α-cristobalite SiO$_{2}$(101) surface with 4.9 single silanol groups per nm², band of the Hf-O stretch of OH bonded to Hf (mixed with the bend of OH bonded to Hf; the 3rd highest in wavenumber of 3 such; 2 modes per cell) at the reacting site before the step Hf-O-H* + InMe3 → Hf-O-InMe2* + CH4 (earlier: HfCl4 binds at O-H and loses Cl as HCl, then H2O replaces the grafted group's Cl with OH, releasing HCl (three times)), 1.6 nm² per periodic cell by DFT (PBEsol) (remark: not checked against measurements; rough, from few k-points) => IR intensity per cell summed over both in-plane directions 410 km/mol
SiH$_{3}$CH$_{3}$(a) → SiH$_{2}$CH$_{3}$(a) + H(a) on Si-terminated CoSi$_{2}$(111) predosed to a coverage of 5.4 Co atoms/nm², slab cell with a surface area of 1.12 nm² by harmonic transition-state theory on r²SCAN+rVV10//rev-vdW-DF2 (remark: the same calculation in rev-vdW-DF2 missed its lab check on clean surfaces' barriers; the saddle has no imaginary mode on a rigid slab; may include the slab's own magnetism) => common logarithm of the reaction probability per molecule striking the surface from the gas at 300 °C 0.0
HI(ads) on Ir(111) precovered with cyclopentadienyl (Cp) groups at 1.9 per nm², slab cell with a surface area of 1.61 nm² by RPBE//rev-vdW-DF2 (remark: the same calculation in rev-vdW-DF2 missed its lab check on clean surfaces; the layer rearranges into a lower form than its reference; an adsorbed state may be short-lived; the clean surface was searched harder than the layer; the clean surface's cell may differ in width; it binds differently on the clean surface) => weakening of adsorption relative to the clean surface (positive if weaker) 0.16 eV
aqueous Ge–N bond cleavage by H$_{2}$O$_{2}$ (O–O bond intact) in the GeF$_{3}$-NH$_{2}$ cluster model of an oxidized germanium nitride surface, 3 additional explicit water molecules, 1 M etchant, associative pathway, not the lowest path found by ωB97M-V/C-PCM//B3LYP-D4 (remark: this method missed its lab check; rough, as a constrained structure stands in for a saddle; a structure keeps a stray imaginary mode) => Δ‡G at 25 °C (greatest increase from the reactants or any preceding local minimum) 87.1 kJ mol⁻¹
reaction HfCp2(NH)* → HfCp2N* + H* on Hf/N-terminated HfN(100) by RPBE//rev-vdW-DF2 (remark: an adsorbate's ring lies on the surface, and has nearly left its metal) => activation energy from the adsorbed reactant 1.87 eV
Zn_Sn paired with an adjacent V_S in unsupported monolayer 1T-SnS$_{2}$ by HSE06 hybrid DFT (remark: a lower bound, as the guest's own compounds aren't counted; not checked against measurements) => uncharged-defect formation energy (Sn-rich, μ_Zn from bulk hcp Zn) 0.38 eV, uncharged-defect formation energy (S-rich, μ_Zn from bulk hcp Zn) -0.30 eV
H–Si(100)(2×1) with one Si–H bond per dimer atom, band of the antisymmetric Mo-Cl stretch of Cl bonded to Mo (mixed with the motion of the slab's own bonds; 2 modes per cell) at the reacting site after the step Si-H* + MoOCl4 → Si-MoOCl3* + HCl, 1.2 nm² per periodic cell by DFT (PBEsol) (remark: the product may have lower forms; less sure, as it couples to atoms that were held) => intensity-weighted band center in the harmonic approximation 376 1/cm
sapphire (aluminium oxide), hafnium–vacancy complex (Hf$_{Al}$–V$_{O}$), charge +1, atom: O with 3 Al at 1.86 to 1.99 Å and 1 Hf at 1.99 Å, 2.0 Å from the defect by PBEsol ΔSCF on r²SCAN geometries (remark: such values missed their lab check) => O 1s XPS chemical shift relative to the defect-free host 0.61 eV
interstitial hydrogen near the interfaces of Si$_{3}$N$_{4}$ with the two polar faces of GaN, at 1.0 Å from interface 1 into amorphous Si$_{3}$N$_{4}$ (GaN (0001), Ga face, against Si$_{3}$N$_{4}$), q = +1: bonded to 1 N, q = -1: bonded to 1 Si, E$_{F}$ at the VBM of GaN, relative to the isolated H$_{2}$ molecule by HISS (remark: one site in one model; not checked against measurements) => formation energy of the +1 charge state -3.10 eV
monoclinic (P21/c) HfO2 with Mg on 3.12% of the cation sites and Mo on 3.12% of the cation sites, stress-free, one quasi-random Hf30MgMoO64 cell by DFT-LDA (remark: not checked against measurements) => average high-frequency dielectric constant ε$_{∞}$ 5.13
Br-doped 2H-WSe$_{2}$ (P63/mmc, 6.25% of Se sites substituted, 2.0×10²¹ cm⁻³), layered bulk, neutral dopants in a periodic supercell, undoped r2SCAN+rVV10 lattice parameters, without SOC by TASK on r²SCAN+rVV10 geometries (remark: not checked against measurements) => shift upon doping of the 4th-lowest conduction-band-edge sublevel 0.150 eV, share of the conduction band edge spectral weight carried by its fourth-lowest sublevel 9 %
amorphous Ga-Zn oxide (Ga:Zn = 1:2), Ga atom (bonded to 4 O; 2.30 Å from the defect) at interstitial H (charge -1; as a hydroxyl; nearest metals Ga at 2.3 Å, Zn at 2.4 Å, Ga at 2.6 Å, Ga at 2.7 Å and Zn at 2.8 Å) by r2SCAN meta-GGA (remark: not checked against measurements; a learned potential made the glass; it may ionize in a larger cell; metals trap two of the electrons, and in HSE06 such forms are almost never as stable as charge +1; without the cell's charged background, about 0.2 eV higher per unit of positive charge; with the core hole its sign may differ) => ΔE$_{B}$(Ga 1s, initial state) with respect to the pristine-film Ga average 0.36 eV, initial-state contribution to the Ga 1s binding energy shift, referenced to the same atom with no defect present -0.15 eV
H loss from Si$_{3}$H$_{8}$* to give SiH$_{3}$SiH$_{2}$SiH$_{2}$* and H* on the Si-terminated (112) facet of tetragonal-phase WSi$_{2}$ already carrying 8.0 Cl adatoms per nm², slab cell with a surface area of 1.24 nm² by rev-vdW-DF2 (remark: the layer has a lower arrangement that the search missed; the surface itself rearranges; counts from the reactant's rearranged layer; the top may be too high, as its layer is in a higher form than the reactant's; may include a further rebuilding of the surface) => Si-H separation at the saddle point for the dissociating bond 1.79 Å, imaginary frequency of the transition state (magnitude, rigid slab) 56 1/cm, net QTAIM charge on the adsorbate in the transition state -0.01 e, zero-point vibrational energy correction to the forward reaction barrier -0.02 eV
monoclinic HfO2 [P21/c], Ba on Hf's site next to F on O's site, charge 0, spin 1/2, on the O site with 3 Hf at a mean 2.08 Å, about C1 symmetry, nucleus: O with 3 Hf at 2.05 to 2.11 Å, 2.66 Å from the atom with the most spin by r²SCAN on HSE06 geometries (remark: this charge is never the stable one; in a test radical the isotropic part was over 25% off the all-electron value) => isotropic hyperfine parameter a for ¹⁷O -7.74 MHz, anisotropic ¹⁷O hyperfine coupling constant b (A∥ = a + 2b) -4.95 MHz
SiCl$_{4}$ on Si-terminated tetragonal MoSi$_{2}$(112) with 4.0 N(CH$_{3}$)$_{2}$ nm⁻² preadsorbed, slab cell with a surface area of 1.24 nm² by rev-vdW-DF2 => sum of net atomic Bader charges over the adsorbate -0.01 e, Δφ on adsorption 0.03 eV, highest harmonic wavenumber of the adsorbate 591 1/cm
single Ga adatom on θ-TaN(0001) carrying a complete NH layer on the next N sites by r²SCAN+rVV10 (remark: this method missed its lab check on metal adatoms; the program warned about an electronic state; the slab's magnetism may be an artefact; an idealized termination) => adatom adsorption energy, E$_{ads}$ = E(slab+atom) − E(slab) − E(atom) -2.593 eV